Computed values

## a shorted capacitor of wurtzite Al0.67Sc0.33N (0001) between Ti-ended TiC(111) electrodes, 8 cation planes thick, ordered alloy with zigzag chains of the rarer cation, rock-salt TiC strained to fit the film, abrupt single-domain model
PBEsol in Quantum ESPRESSO on r2SCAN+rVV10 geometries results
remark: the same calculation in HSE06 missed its lab check; the electrode is strained by up to 7.1%; a band edge is near the Fermi level in r2SCAN+rVV10, so carriers may spill into the film
electron injection barrier at the electrode from which the polarization points away: 0.49 eV
Schottky barrier for electrons ΦBn (P toward the contact): 0.12 eV
hole Schottky barrier height with polarization pointing away from the interface: 2.25 eV
depth of the valence-band maximum below the electrode Fermi level (P toward the interface): 2.62 eV

## gas-phase reaction [Ga(NHtBu)3]2 → 2 Ga(NHtBu)3
a collision-limit estimate on r2SCAN-D4//PBE0-D3(BJ) results
remark: not checked against measurements
maximum possible log10 k∞ at 200 °C, k∞ in s⁻¹: 4.3
maximum possible log10 k∞ at 300 °C, k∞ in s⁻¹: 7.4
maximum possible log10 k∞ at 400 °C, k∞ in s⁻¹: 9.6

## reactant complex of the gas-phase abstraction CuCl + CH3 → Cu + CH3Cl, 2S+1 = 2
ωB97X-D3(BJ) results
scissile Cu–Cl bond distance: 2.11 Å
MBO of the Cu–Cl bond that breaks in the reaction: 0.98
r_C–Cl (bond formed during the reaction): 3.85 Å
Mayer bond index of the C-Cl bond that the reaction creates: 0.05

## gaseous GaF, name: gallium monofluoride
binary-encounter-Bethe (BEB) theory on Hartree-Fock orbitals with an ωB97M-V threshold results
remark: not checked against measurements
electron collisional ionisation rate coefficient in a Maxwellian plasma with kT_e = 2 eV: 8.3e-17 m³/s
electron collisional ionisation rate coefficient in a Maxwellian plasma with kT_e = 3 eV: 7e-16 m³/s
electron collisional ionisation rate coefficient in a Maxwellian plasma with kT_e = 5 eV: 4.6e-15 m³/s
electron collisional ionisation rate coefficient in a Maxwellian plasma with kT_e = 10 eV: 2.4e-14 m³/s

## monoclinic ZrO2 of space group P21/c doped with Al (3.12% of cation sites) and Gd (3.12% of cation sites), compensated by vacancies on 1.56% of O sites, zero external stress, random alloy modelled by one Zr30AlGdO63 SQS
HSE06 hybrid DFT results
remark: not checked against measurements
mean electronic dielectric constant: 4.45

## reaction HCl* → Cl* + H* on Al-terminated RuAl(100) precovered with 20.5 O per nm², lateral cell area: 1.07 nm²
rev-vdW-DF2 results
remark: not checked against measurements; the surface itself rearranges; the layer rearranges into a lower form than its reference; an adsorbed state may be short-lived; the layer has a lower arrangement that the search missed; may include a further rebuilding of the surface
ΔE of reaction with adsorbates at infinite separation: -1.47 eV

## Si0.5Ge0.5(100)-2×1 capped with one H per dimer atom, etch step (*Ge)(*GeH)(*Si)SiH + H2O2(g) → (*Ge)(*Si)SiH(OH) + *GeH(OH) (H2O2 breaking the Si-Ge dimer bond), Si site with initial d(Si–H) = 1.49 Å, d(Si–Si) = 2.36 Å, d(Si–Ge) = 2.40, 2.45 Å, 1.22 nm² supercell
RPBE//r2SCAN+rVV10 results
remark: not checked against measurements; one random arrangement of the alloy
binding energy of the reactant on the surface before reaction (negative if bound): 0.10 eV
ΔE_rxn (separated reactants → product): -3.85 eV

## splitting of SiF3-OSiH3 (model cluster for SiO2) at its Si–O bond by the OH⁻ anion together with the N(CH3)4⁺ cation in aqueous medium, 3 additional explicit water molecules, 1 M preassociated etchant, associative pathway
ωB97M-V/SMD//B3LYP-D4 results
remark: this method missed its lab check
gas-phase electronic energy component of the Gibbs free energy of activation at 25 °C: 103.1 kJ mol⁻¹
implicit solvation contribution to the free energy barrier at 25 °C: -35.0 kJ mol⁻¹
ZPE contribution to ΔG‡ at 25 °C: -5.2 kJ mol⁻¹
thermal enthalpy term ΔH‡_therm of the Gibbs energy of activation at 25 °C: -7.3 kJ mol⁻¹
contribution of the entropy of activation to ΔG‡ at 25 °C (−TΔS‡): 16.2 kJ mol⁻¹

## reaction SiHCl2Br(g) + e⁻ → SiCl2Br(g) + H⁻(g)
B2GP-PLYP-D3(BJ)//ωB97X-D3(BJ) results
remark: not checked against measurements
thermochemical onset at 0 K: 3.23 eV

## NbAs (I41md), slip by [100] on (010), between atomic planes 1.73 Å apart
LDA on r2SCAN geometries results
remark: not checked against measurements
unstable SFE with out-of-plane relaxation only: 2529 mJ/m²

## Ga vacancy near the pseudomorphic Al0.5Ga0.5N/GaN(0001) interface, 6.0 Å inside Al0.5Ga0.5N, measured from interface 2 with the N-polar (000-1) face of GaN, bonded to 4 N
HSE06 hybrid DFT results
remark: one site in one model; a broken-symmetry spin state
integrated spin density in charge state +1: 0.00 μB
closest N–N distance across the vacancy at charge +1: 3.57 Å
max. Hirshfeld spin per atom (N, q = +1): 0.74 μB

## a-TiO2 slab with 4.1 surface OH per nm², reaction O-H* + Ru(dmbd)(CO)3 → O-Ru(CO)3(dmbd·H)* (Ru(dmbd)(CO)3 = tricarbonyl(2,3-dimethylbutadiene)ruthenium), supercell area 1.46 nm², p_gas = 10 Pa
transition-state theory on optB88-vdW//r2SCAN+rVV10 results
remark: r2SCAN+rVV10 missed its lab check on sticking probabilities; a lower path may exist; one patch of a glass that a learned potential made
Arrhenius activation energy at 250 °C, relative to the adsorbed state: 0.71 eV
log10(k/s⁻¹) from the adsorbed state at 250 °C: 5.7
common logarithm of the rate coefficient for the reverse process (per second) at 250 °C: 9.5
log10 of forward reaction events per site per second at 250 °C, disregarding the reverse reaction: 1.8

## loss of a C atom from CCN* to give CN* + C* on an Al-terminated θ-CuAl2(001) slab
RPBE//rev-vdW-DF2 results
remark: not checked against measurements; the surface itself rearranges
ΔE of reaction with adsorbates at infinite separation: 0.88 eV

## V2N (divanadium nitride) (#162), aluminum diffusion via vacancies, replacing vanadium, paired with a vacancy on the V sublattice, rich limits from elemental solids or vacancy formation energy falling to zero, secondary compounds ignored
RPBE on r2SCAN geometries results
remark: the same calculation in r2SCAN missed its lab check; diffusion in real samples may be far faster
Q with thermal equilibrium vacancies (V-rich limit): 4.86 eV
Q with thermal equilibrium vacancies (N-rich limit): 3.59 eV

## dissociation of adsorbed SiF2I2 into adsorbed SiF2I and an adsorbed I atom on Si-terminated MnP-type RhSi(011) (axes b < a < c)
rev-vdW-DF2 results
remark: this method missed its lab check
ETS − EIS, with the adsorbed reactant as initial state: 0.12 eV
transition-state energy relative to the gas-phase reactant: -0.58 eV

## gas-phase ion-pair formation e⁻ + GeMe3(NHtBu) → GeMe3⁻ + NHtBu⁺ (rearranged) + e⁻
ωB97M-V//ωB97X-D3(BJ) results
remark: not checked against measurements
thermochemical onset at 0 K: 7.22 eV

## diamond cubic silicon, substitutional molybdenum, q = -1, S = 1/2, near-D2d symmetry
PBEsol on HSE06 geometries results
summed spin population Σρ(Mo): 0.84 electrons
summed spin population Σρ(Si): 0.16 electrons

## InGaZnO4 in a low-density amorphous state at 4.75 g/cm³, Zn atom (neighbours O at 1.86, 1.87 and 1.94 Å; nearest metal Zn at 3.07 Å; 2.03 Å from the defect) at an O vacancy (charge +2; the missing O was bonded to 1 In and 3 Zn; nearest metals In at 2.0 Å, Zn at 2.0 Å, Zn at 2.3 Å, Zn at 3.1 Å and Zn at 3.2 Å)
r2SCAN ΔSCF results
remark: not checked against measurements; a learned potential made the glass; without the cell's charged background, about 0.2 eV higher per unit of positive charge
zinc 2p core-level binding energy minus its mean value in the film without defects: 0.67 eV

## single Bi atom on freestanding 1H-MoS2 monolayer with two adjacent S vacancies in the top S layer, adsorption minimum, atom coming from beneath the sheet
r2SCAN+rVV10 results
remark: this method missed its lab check
out-of-plane position relative to the sheet centre plane: -4.08 Å

## zinc blende AlN with Ca on 12.5% of the cation sites and Zr on 12.5% of the cation sites, stress-free, one quasi-random Al36Ca6Zr6N48 cell
r2SCAN+rVV10 results
effective coordination of Al atoms: 3.9
average bond distance of Al to its bonded neighbors: 1.911 Å
effective coordination of Zr atoms: 4.0
average bond distance of Zr to its bonded neighbors: 2.059 Å
effective coordination of Ca atoms: 4.0
average bond distance of Ca to its bonded neighbors: 2.261 Å

## gaseous GeH2FCl⁺, doublet, cation of: chlorofluorogermane
ωB97X-D3(BJ) results
Hirshfeld spin density on F: 0.00
Hirshfeld spin density on Cl: 0.94

## gas-phase dissociation Ti(vinyl)4⁺ (rearranged) → Ti(vinyl)3 + C2H3⁺
ωB97M-V//ωB97X-D3(BJ) results
remark: not checked against measurements
ΔE_diss(0 K): 5.98 eV

## gaseous MoCl2(NCMe), name: (acetonitrile)dichloromolybdenum
ωB97X-D3(BJ) results
r(Mo-Cl) (center to ligand): 2.255 Å
Mo–N distance: 1.947 Å
∠Cl–Mo–Cl: 123 degrees
angle between the Mo–Cl and Mo–N bonds: 118 degrees

## Ta(NH3)Br(ads) → Ta(NH2)Br(ads) + H(ads) on ε-TaN(10-11) (N termination)
optB88-vdW//rev-vdW-DF2 results
remark: the same calculation in rev-vdW-DF2 missed its lab check
ETS − EIS, with the adsorbed reactant as initial state: 0.61 eV

## thermal ALD of Rh on Rh(111) using RhCl3 followed by AlH3(N(CH3)3), doses: 10 Pa for 2 s then 100 Pa for 10 s, with 5 s purges
a mean-field microkinetic model on optB88-vdW//rev-vdW-DF2 (worse than guessing on published processes) results
remark: this model missed its lab check; some by-products' volatility is assumed; saturation is unsure, as dense layers rebuild the surface; the cycles deposit an excess of the co-reactant's metal, off the film's composition, with solid RhAl favoured; the co-reactant alone keeps depositing its own metal; the outcome rests on a by-product's vapour pressure, which is very unsure
net Rh GPC at 200 °C: 2.6 atoms/nm²

## gaseous In(iBu)Cl2
PBE0-D3(BJ) results
magnitude of the dipole moment: 4.53 D
HOMO level: -8.07 eV
theoretical H-L gap: 6.51 eV
ZPVE: 324.2 kJ mol⁻¹
S°_298: 435 J/(mol K)
strongest IR band position (harmonic): 357 cm⁻¹

## single Mg atom on S-deficient freestanding monolayer 1T-SnS2, with a closest pair of S atoms removed from the top and bottom surfaces
r2SCAN+rVV10 results
remark: this method missed its lab check; may not be converged
transition-state energy for penetration relative to the free atom: -1.07 eV
formation energy of the pass-through transition state, referenced to bulk Mg: 0.74 eV
energy of the penetration transition state referenced to the adatom on the pristine sheet: 1.27 eV

## bare CoSi2(111), ending in a Si-Co-Si trilayer, surface Si atom (bonded to 3 Co and 2 Si, and to O of the adsorbate; 0.1 Å above the adsorbate-free surface's top heavy atom) beside intact adsorbed hexafluoroacetylacetone (enol), coverage 0.91 per nm²
r2SCAN+rVV10 results
shortest Si-Co bond distance: 2.24 Å
d_max(Si–Co): 2.35 Å
shortest Si–Si bond: 2.51 Å
largest bond length d(Si–Si): 2.57 Å
distance from surface Si to the bonded O atom of the adsorbate: 1.71 Å

## Y (yttrium) (#194), embedded four-layer slab with cubic stacking on (0001), for the two interfaces together
PBEsol on r2SCAN geometries results
remark: not checked against measurements
fault energy per unit area: 145 mJ/m²

## thermal ALD of RuSi on Ru/Si-terminated CsCl-type RuSi(110) from Ru(Me-amd)2(CO)2, then SiCl4, then H2, doses: 10 Pa for 2 s then 100 Pa for 10 s then 100 Pa for 10 s, with 5 s purges, Me-amd: N,N'-dimethylacetamidinate
a mean-field microkinetic model on RPBE//rev-vdW-DF2 (worse than guessing on published processes) results
remark: this model missed its lab check; growth from the precursor alone may be false; the model has no sink for the precursor's carbon, so any that stays limits growth; saturation is unsure, as dense layers rebuild the surface; no growth of RuSi; that may be false, as this functional puts deposition too far uphill
net Ru GPC at 100 °C: 0.00 atoms/nm²
net Si GPC at 100 °C: 0.00 atoms/nm²
net Ru GPC at 200 °C: 0.00 atoms/nm²
net Si GPC at 200 °C: 0.00 atoms/nm²
net Ru GPC at 300 °C: 0.00 atoms/nm²
net Si GPC at 300 °C: 0.00 atoms/nm²

## the gas-phase reaction CF3I → CF3 + I
a collision-limit estimate on r2SCAN-D4//PBE0-D3(BJ) results
remark: not checked against measurements
maximum possible log10 k∞ at 200 °C, k∞ in s⁻¹: -6.1
maximum possible log10 k∞ at 300 °C, k∞ in s⁻¹: -2.1
maximum possible log10 k∞ at 400 °C, k∞ in s⁻¹: 0.6

## interstitial O in amorphous In-Ga-Zn oxide (In:Ga:Zn = 2:1:3), charge -1, with O bonded to Zn at 1.92 Å, Ga at 1.92 Å, Zn at 1.96 Å, Zn at 2.08 Å
r2SCAN meta-GGA results
remark: a learned potential made the glass
Bader charge on that O atom: -1.20 e